HISS run on monoclinic Ga2O3, complex formed by a titanium substitutional on gallium and an oxygen-site vacancy (Ti(Ga)–V(O)), Ga site with 6 O neighbours at a mean 2.00 Å and O site with 4 Ga neighbours at a mean 2.01 Å, magnetic moment 0 μ_B at q = +3 and 1 μ_B at q = +2 (remark: one charge is never the lowest (negative U); the pair isn't bound at some charges; this method missed its lab check) finished: (+3/+2) triple donor level above the valence band = 3.10 eV, (+3/+2) triple donor level below the conduction band = 2.29 eV
r²SCAN run on HfZrO4 (Pc), interstitial nitrogen (N(i)), net magnetization 1 μB (q = +4), 0 μB (q = +3), metastable geometry for q = +3 (remark: one charge is never the lowest (negative U); one charge would lose its carrier to a band; the host itself traps this carrier about as well; this method missed its lab check) finished: (+4/+3) transition level above the valence band = -0.18 eV, (+4/+3) transition level below the conduction band = 4.65 eV
HSE06 run on tetragonal GaAlSb2 (P-4m2), oxygen substitutional on antimony (O(Sb)), chemically ordered alloy (remark: spin-orbit coupling matters here, and is left out; this method missed its lab check) finished: (+1/-1) transition level above the valence band = 0.63 eV, (+1/-1) transition level below the conduction band = 0.47 eV
G₀W₀@r2SCAN + r2SCAN relaxation energies run on α-quartz GeO2, rhodium substitutional on germanium (Rh(Ge)) (remark: less sure for a partly filled d or f shell; the host's gap may be too narrow; not converged with the cell's size; not checked against measurements) finished: (+2/+1) double donor level above the valence band = 1.34 eV, (+1/0) donor level above the valence band = 2.86 eV
r2SCAN with HSE06 band edges run on orthorhombic Si2CN4 (Aea2), tantalum substitutional on carbon (Ta(C)) (remark: spin-orbit coupling matters here, and is left out; less sure for a partly filled d or f shell; the host's gap may be too narrow; this method missed its lab check) finished: (+2/+1) double donor level above the valence band = 0.80 eV, (+2/+1) double donor level below the conduction band = 4.97 eV
r²SCAN run on monoclinic HfO2 (P21/c), Ti on Hf's site next to interstitial N, net spin 1 μB at charge -2 and 0 μB at charge -3, in a metastable form at charge -2 (remark: one charge is never the lowest (negative U); the same atoms are lower as another defect; this method missed its lab check) finished: (-2/-3) triple acceptor level above the valence band = 2.17 eV, (-2/-3) triple acceptor level below the conduction band = 2.42 eV
dielectric-dependent range-separated hybrid r2SCAN run on Ti_W defect in freestanding single-layer 2H-WSe2 at +2% biaxial strain (remark: such values missed their lab check) finished: (-1/-2) double acceptor level above the valence band = 1.93 eV, (-1/-2) double acceptor level below the conduction band = 0.36 eV, ε(-1/-2) vs. vacuum = -3.92 eV
HISS run on wurtzite AlN (P63mc), S on N's site next to a vacancy of Al, net spin 1 μB at charge -1 and 0 μB at charge -2 (remark: this method missed its lab check) finished: (-1/-2) double acceptor level above the valence band = 3.00 eV, (-1/-2) double acceptor level below the conduction band = 3.62 eV